Calculated properties

Formula & Symmetry & Case & Method & Remark & Result \\
\hline
BiCu & - & Ge$_\text{Bi}$ (11-fold site) in a sheet, 1 in every 16 substituted & r2SCAN & doubtful & work function 3.88 eV \\
TiTa2Nb3Ru6 & I4mm & neutral Ta vacancy (next to 1 Nb, 8 Ru, 4 Ta and 1 Ti), 24-atom cell, from the pure elements & MS0 & doubtful: it includes the strain energy of another functional's geometry & formation energy 2.39 eV \\
Au$_3$Yb$_7$ & P6$_3$mc & La$_\text{Yb}$ (site 1 of 3), 1 in every 28 substituted & MACE-MPA-0 (machine-learned potential) & - & substitution energy 0.28 eV \\
In$_3$AsSb$_2$ & C2/m & - & HSE06 & - & theoretical band gap 0.00 eV \\
Al$_5$PtCo$_2$Ru$_2$ & P4mm & V$_\text{Co}^{0}$ (14-fold site), 40-atom supercell & r2SCAN & doubtful & net spin moment of the cell 2.922 μB; largest spin moment on one atom 0.819 μB \\
CoNi2Ga3 & P4/mmm & - & PBEsol & - & bulk modulus 184 GPa \\
Pt$_2$SrSi & P6$_2$22 & (11$\bar{2}$0) slab, t$_{film}$ = 4.1 Å & PBEsol & - & density of states within about 0.2 eV of the Fermi level 0.366 states/eV per atom \\
Co$_3$ZrB$_2$ & R$\bar{3}$m & Hf$_\text{Zr}$ (site 1 of 2), 1 in every 6 substituted & HSE06 & - & substitution energy -0.11 eV \\
Al$_4$Ga$_3$P$_6$As & Cm & Pb$_\text{Ga}$ (site 1 of 3), 1 in every 9 substituted & r2SCAN & - & substitution energy 2.40 eV \\
Pt$_2$RhTi$_3$ & P4/mmm & - & vdW-DF3-opt1 & - & volume 14.9 Å³/atom \\
Pt3Sn4 & C2/m & (001) surface, 16.2 Å film & PBEsol & - & work function 4.52 eV \\
GaSiO3 & P-31m & (11-20) surface, 9.4 Å film & MS-B86bl & - & electron affinity 3.61 eV \\
Ta$_2$Ca$_2$O$_7$ & Fd$\bar{3}$m & Re$_\text{Ca}$, 1 in every 8 substituted & PBEsol & - & substitution energy 9.05 eV \\
Cr$_2$Ti$_5$C$_2$N$_5$ & R3m & Pb$_\text{Ti}$ (site 3 of 5), x_Pb = 20% & PBEsol & - & lattice constant a 3.014 Å; lattice constant c 55.24 Å; mean distance from the doped site to its 6 nearest neighbours 2.857 Å; change in volume per atom 12.90 % \\
Cu$_5$Rh & Pm & - & optPBE-vdW & - & density of states within about 0.4 eV of the Fermi level 0.565 states/eV per atom \\
NiZrSi$_2$ & Cmcm & (001) slab, t$_{film}$ = 7.6 Å & PBEsol & - & density of states within about 0.2 eV of the Fermi level 0.524 states/eV per atom \\
MgNiSi & P4/nmm & neutral Si-on-Mg antisite, 48-atom cell & r2SCAN+rVV10 & - & density of states within about 0.4 eV of the Fermi level 0.474 states/eV per atom \\
NbTiC & R3m & Ti$_\text{i}^{0}$, 24 atoms per supercell, pure elements as reference & HSE06 & doubtful: it includes the strain energy of another functional's geometry & formation energy 4.68 eV \\
MoW$_3$Ta$_3$ & Cm & - & r2SCAN & - & density of states within about 0.4 eV of the Fermi level 0.619 states/eV per atom \\
YI$_3$ & - & La$_\text{Y}$ in a sheet, 1 in every 8 substituted & PBEsol & - & electron affinity 3.61 eV \\
Cu$_4$Sc$_3$Y & P4/mmm & Nb$_\text{Sc}$ (site 3 of 3), 1 in every 12 substituted & r2SCAN+SOC & - & substitution energy 1.15 eV \\
Ca$_3$BPO$_3$ & P6$_3$/mmc & Ni$_\text{B}$, 1 in every 6 substituted & r2SCAN & - & net spin moment of the cell 3 μB; largest spin moment on one atom 1.484 μB \\
NaTbS2 & R-3m & (11-20) surface, 4.0 Å film & PBEsol+SOC & - & electron affinity 4.12 eV \\
ThSi2-type YSi$_2$ & I4$_1$/amd & Bi$_\text{Si}$, 1 in every 20 substituted & r2SCAN & - & lattice constant a 3.961 Å; lattice constant c 15.29 Å; mean distance from the doped site to its 3 nearest neighbours 2.728 Å; change in volume per atom 4.371 % \\
B1 NbC & - & Cd$_\text{Nb}$, 1 in every 16 substituted & MACE-MPA-0 (machine-learned potential) & - & substitution energy 4.33 eV \\
Fr9Bi2Sb & Immm & - & LAK & - & density of states within about 0.4 eV of the Fermi level 0.636 states/eV per atom \\
Cs2SbSnH & P-1 & Si substituting for Sb, 1 in 6 & PBE0 & doubtful & theoretical widest gap near the Fermi level 1.357 eV; theoretical gap between filled and empty levels 1.357 eV \\
Al$_2$ScSi & I$\bar{4}$m2 & (100) slab, t$_{film}$ = 7.7 Å & r2SCAN & - & work function 3.86 eV \\
RhScAs & P$\bar{6}$2m & (10$\bar{1}$0) slab, t$_{film}$ = 22.7 Å & r2SCAN+SOC & doubtful: it includes the strain energy of another functional's geometry & surface energy 1.65 J/m2 \\
Sn$_3$Nb$_2$ & Cmce & (001) slab, t$_{film}$ = 10.6 Å & PBEsol & - & surface energy 1.55 J/m2 \\
BaAuSbTe3 & P21/m & - & PET-MAD-S 1.6+D3(BJ) (machine-learned potential) & - & bulk modulus 31 GPa \\
PtTa$_4$ & I4/m & - & EAM (force field) & - & shear modulus (Hill average) 60.01 GPa; Young's modulus (Hill average) 162.8 GPa; elastic constant C11 268.5 GPa; elastic constant C12 137.4 GPa; elastic constant C13 162.9 GPa; elastic constant C33 237.1 GPa \\